Calculated properties

GaAs, silicon-vacancy pair (Si_Ga–V_As), net spin 1 μB at charge +1 and 0 μB at charge 0 by r²SCAN + one-dimensional multiphonon theory with HSE06 coupling (remark: one charge is never the lowest (negative U); from an extrapolated curve; other routes probably dominate; such values missed their lab check badly, and real capture can be far faster) => direct non-radiative multiphonon capture cross-section for electrons at 300 K, defect initially in charge state +1 1.7e-19 cm²
beta-Si3N4, carbon-phosphorus pair (C_N–P_Si), charge +1, spin 1/2, on the N site with 3 Si at a mean 1.73 Å, about Cs symmetry, nucleus: C with 1 P at 1.74 Å and 2 Si at 1.84 to 1.85 Å, part of the defect and with the most spin by r²SCAN on HSE06 geometries => ∫(ρ↑ − ρ↓) dV over the atom's Voronoi cell 0.693 electrons
C6* (chain) → CCCC* + C2* on Al/Rh-terminated RhAl(110), chain-C6: a chain of bare carbon atoms by RPBE//rev-vdW-DF2 (remark: not checked against measurements) => surface reaction energy ΔE, each adsorbate in its own cell 0.39 eV
clean W(110) vs. amorphous HfO2 with 6.7 OH/nm², initial uptake of tetrakis(dimethylamido)hafnium after the inhibitor 1,3-dimethylimidazol-2-ylidene (100 Pa; a full layer wherever it stays), precursor at 10 Pa by transition-state theory on r²SCAN+rVV10 (no better than guessing on published processes) (remark: this method missed its lab check on sticking probabilities; first steps on ideal surfaces, not a film's selectivity; one patch of a glass that a learned potential made; this approach missed its lab check on selectivity; uptake on W(110) is rough) => log10 of the W(110)/HfO2 uptake rate ratio at 150 °C -20.1, log10 of the W(110)/HfO2 uptake rate ratio at 250 °C -18.3, log10 of the W(110)/HfO2 uptake rate ratio at 350 °C -17.0
Si0.5Ge0.5(100)-(2×1) slab whose dimer atoms each carry one H, Cl atom (bonded to Ge of the surface) of reacted SOCl2 (split into ClOS (on Si) and Cl (on Ge)), coverage 0.82 per nm² by PBEsol ΔSCF on r²SCAN+rVV10 geometries (remark: its lab check passed, but had no case like this; one random arrangement of the alloy; other products may be lower) => BE(Cl 2p3/2) relative to E_vac of the surface prior to adsorption (single-line experimental calibration) 203.33 eV
atomic Br adsorbed on Mo/Si-terminated tetragonal MoSi2(110) by rev-vdW-DF2 (remark: this method missed its lab check on binding energies) => adsorption free energy in the harmonic approximation at 200 °C and 10 Pa -2.34 eV, adsorption free energy in the harmonic approximation at 300 °C and 10 Pa -2.14 eV, adsorption free energy in the harmonic approximation at 400 °C and 10 Pa -1.94 eV
OH-terminated Si(111) (one OH per surface Si atom), band of the Si-O stretch of OH bonded to Si (mixed with the motion of the slab's own bonds; one mode per cell), 1.2 nm² cell by rev-vdW-DF2 (remark: an idealized termination) => bond length averaged over the stretching bonds 1.688 Å
HCOO adsorbed on Rh(111) precovered with 11.9 F per nm², 1.01 nm² cell by RPBE//rev-vdW-DF2 (remark: the same calculation in rev-vdW-DF2 missed its lab check on clean surfaces) => ΔEf (vs. H2O(g), CH4(g), H2(g)) 3.73 eV, E_ads − E_ads(clean surface), positive if weaker 1.73 eV